DFT results

Crystal & System & Functional & Effective coordination number of N & Mean bond length of N [Å] \\
\hline
B1-phase Al$_{0.83}$Sc$_{0.17}$N with Y occupying 16.7% of cation sites & no applied stress, one SQS realization with cell contents Al$_{32}$Sc$_{8}$Y$_{8}$N$_{48}$ & r²SCAN+rVV10 & 5.4 & 2.110 \\
Lu-doped zinc-blende Ga$_{0.75}$Sc$_{0.25}$N (4.17% of cations replaced) & no applied stress, one SQS realization with cell contents Ga$_{34}$Sc$_{12}$Lu$_{2}$N$_{48}$ & r²SCAN+rVV10 & 3.9 & 1.989 \\